Cd2Mg5ZnTe8 [Amm2] was studied in GGA-PBEsol, where its hole mass (harmonic mean over directions) equals 0.308 m_e and its energy of mixing from CdZn3Te4 and CdMg3Te4 in the Pmm2 structure equals 5.266 meV/atom.
Ga2Se5 [I4/m] was studied in GGA-PBEsol (remark: doubtful), where its hole mass (harmonic mean over directions) equals 0.535 m_e.
Li4Sr4As3P [Pm] was studied in GGA-PBEsol, where its hole mass (harmonic mean over directions) equals 0.300 m_e, its shear modulus (Hill average) equals 30.85 GPa, its Young's modulus (Hill average) equals 74.61 GPa, its highest zone-centre vibration of the computed cell equals 364.9 cm⁻¹, its energy of mixing from LiSrAs and LiSrP in the Pnma structure equals 2.002 meV/atom and its Poisson's ratio (Hill average) equals 0.209.
Sr6As2PAt3 [C2/m] was studied in r2SCAN meta-GGA, where its hole mass (harmonic mean over directions) equals 0.660 m_e, its shear modulus (Hill average) equals 18.22 GPa, its Young's modulus (Hill average) equals 45.21 GPa, its energy of mixing from Sr2PAt and Sr2AsAt in the R-3m structure equals 0.446 meV/atom, its Poisson's ratio (Hill average) equals 0.240 and its longitudinal speed of sound in a polycrystal equals 3.267 km/s.